Calculated properties

Compound, Space group, System, Theory, Result
ZnBeS2, "Pmc2_1, no. 26", -, PET-MAD-S 1.6 (machine-learned potential), E_form -1.13 eV/atom
Ni2Y2GeSi, "P-6m2, no. 187", keeping the La2Ni2GeSi lattice, DFT-r2SCAN, "near-Fermi-level density of states (DOS, window half-width ≈ 0.2 eV) 0.875 states/eV per atom"